Computed values

Crystal; Space group; System; Functional; Result
ordered Cs0.5K0.5NbN2; F-43m, cubic; -; SevenNet-0 (machine-learned potential); maximum zone-centre vibrational frequency of the computational cell 1048 cm⁻¹
praseodymium copper oxide PrCuO3; R-3c, rhombohedral; -; SevenNet-l3i5 (machine-learned potential); maximum zone-centre vibrational frequency of the computational cell 519.6 cm⁻¹
intermetallic Cu3Ag3Sn2; Pmm2, orthorhombic; 1/1 SL; PET-OMat-S (machine-learned potential); maximum zone-centre vibrational frequency of the computational cell 172.3 cm⁻¹
Co2NiCuAl2In2; Pmm2, orthorhombic; 1/1 SL; SevenNet-0 (machine-learned potential); maximum zone-centre vibrational frequency of the computational cell 293.1 cm⁻¹
intermetallic TaNi4Zn; F-43m, cubic; -; GGA-PBEsol; "maximum zone-centre vibrational frequency of the computational cell 436.9 cm⁻¹; Poisson's ratio from the Hill-averaged bulk and shear moduli 0.308; polycrystalline longitudinal elastic wave velocity vl 5.625 km s⁻¹; S-wave velocity of the polycrystalline material 2.960 km s⁻¹; ΘD (elastic) 431.6 K"
ScInN2; Cmmm; 1 + 1 superlattice; GGA-PBEsol; "maximum zone-centre vibrational frequency of the computational cell 636.2 cm⁻¹; median optical excitation energy 5.486 eV"
BaSbO3; C2/m, monoclinic; -; SevenNet-0 (machine-learned potential); maximum zone-centre vibrational frequency of the computational cell 417.7 cm⁻¹
scandium aluminum telluride ScAlTe3; Imm2, orthorhombic; 1/1 SL; SevenNet-0 (machine-learned potential); maximum zone-centre vibrational frequency of the computational cell 342.8 cm⁻¹
ScNbO4; P21212; -; SevenNet-0 (machine-learned potential); maximum zone-centre vibrational frequency of the computational cell 767.4 cm⁻¹
copper aluminum boride Cu2AlB2; Cmmm, orthorhombic; -; PET-OMat-S (machine-learned potential); maximum zone-centre vibrational frequency of the computational cell 1082 cm⁻¹
TaTeS3; Ama2, orthorhombic; -; PET-MAD-S 1.6 (machine-learned potential); maximum zone-centre vibrational frequency of the computational cell 390.9 cm⁻¹
Mg3ZnSe4; P-43m; -; vdW-DF2; "maximum zone-centre vibrational frequency of the computational cell 290.8 cm⁻¹; median optical excitation energy 5.390 eV; Poisson's ratio from the Hill-averaged bulk and shear moduli 0.309; polycrystalline longitudinal elastic wave velocity vl 4.465 km s⁻¹; S-wave velocity of the polycrystalline material 2.347 km s⁻¹; ΘD (elastic) 259.7 K"
BiSbTe2Se2; Cm, monoclinic; 1/1 SL; GGA-PBEsol; maximum zone-centre vibrational frequency of the computational cell 199.2 cm⁻¹
ordered YSi1.5Ge1.5; Amm2, orthorhombic; 1/1 SL; MACE-MPA-0 (machine-learned potential); maximum zone-centre vibrational frequency of the computational cell 346.4 cm⁻¹
RbHTe; P21/m; -; SevenNet-0 (machine-learned potential); maximum zone-centre vibrational frequency of the computational cell 1772 cm⁻¹
Li2GeTe3; Imm2; -; PET-OMAD-S+D3(BJ) (machine-learned potential); maximum zone-centre vibrational frequency of the computational cell 387.4 cm⁻¹
scandium indium niobium oxide ScInNb2O8; P2, monoclinic; 1/1 SL; SevenNet-0 (machine-learned potential); maximum zone-centre vibrational frequency of the computational cell 768.1 cm⁻¹
HfTaCr4; F-43m; -; GGA-PBEsol; "maximum zone-centre vibrational frequency of the computational cell 399.6 cm⁻¹; Poisson's ratio from the Hill-averaged bulk and shear moduli 0.330; polycrystalline longitudinal elastic wave velocity vl 5.583 km s⁻¹; S-wave velocity of the polycrystalline material 2.814 km s⁻¹; ΘD (elastic) 391.1 K"